DFT results

CuAlSeS (I212121) | DFT (r2SCAN) (remark: signs depend on the cell's orientation) | second-order non-linear optical coefficient d14 2.40 pm/V